DFT (r2SCAN) run on Zr6PtO (zirconium platinum oxide) (P-1) finished: density of states at the Fermi energy = 0.90 per eV per atom
DFT (r2SCAN) run on ZrTi3Ru2 (P4/mmm) finished: density of states at the Fermi energy = 0.63 per eV per atom
DFT (r2SCAN) run on Th2Fe17H3 (thorium iron hydride) (R-3m) finished: density of states at the Fermi energy = 0.52 per eV per atom
DFT (r2SCAN) run on Ba8In2Sn (C2/m) finished: density of states at the Fermi energy = 0.36 per eV per atom
DFT (r2SCAN) run on Y-Sc-Zn-Sn compound YScZn2Sn2 (P63/mmc) finished: density of states at the Fermi energy = 0.16 per eV per atom
DFT (r2SCAN) run on Sr-La-Al compound SrLaAl4 (F-43m) finished: density of states at the Fermi energy = 0.52 per eV per atom
DFT (r2SCAN) run on Rh2NiGe (rhodium nickel germanide) (Fmmm) finished: density of states at the Fermi energy = 0.76 per eV per atom
DFT (r2SCAN) run on CaAuGe2 (calcium gold germanide) (Cmcm) finished: density of states at the Fermi energy = 0.27 per eV per atom
DFT (r2SCAN) run on EuBe2P2 (europium beryllium phosphide) (P-3m1) finished: density of states at the Fermi energy = 0.21 per eV per atom
DFT (r2SCAN) run on Sr-Ga-Al-Sn compound Sr2Ga3Al4Sn (P-4m2) finished: density of states at the Fermi energy = 0.22 per eV per atom
DFT (r2SCAN) run on NbAuGa2 (P4/mmm) finished: density of states at the Fermi energy = 0.27 per eV per atom
DFT (r2SCAN) run on Ta-Mn-Rh compound Ta3Mn2Rh (P4/mmm) finished: density of states at the Fermi energy = 0.58 per eV per atom
DFT (r2SCAN) run on Ta-Fe-Ni compound TaFe4Ni (F-43m) finished: density of states at the Fermi energy = 0.46 per eV per atom
DFT (r2SCAN) run on PrPdP (praseodymium palladium phosphide) (P63/mmc) finished: density of states at the Fermi energy = 0.29 per eV per atom
DFT (r2SCAN) run on Pt-Au-Zn compound Pt3AuZn2 (P4/mmm) finished: density of states at the Fermi energy = 0.30 per eV per atom
DFT (r2SCAN) run on BaTaRuAs2 (I-4m2) finished: density of states at the Fermi energy = 0.55 per eV per atom